First-principles data

Compound & Space group & Method & Result \\
\hline
KTa14Nb8Bi4 & P4/mmm & DFT-r2SCAN & mean surface energy of the equilibrium shape 0.61 J/m²; share of the equilibrium shape on its main form of face 76 %; flatness of the equilibrium shape 5.66; elongation of the equilibrium shape 1; sphericity of the equilibrium shape 0.58; formation energy of a 5 nm particle 0.118 eV per atom \\
monoclinic Bi₁₁Ni₈Er₁₁ & C2 & r²SCAN+rVV10 & bulk modulus 85 GPa \\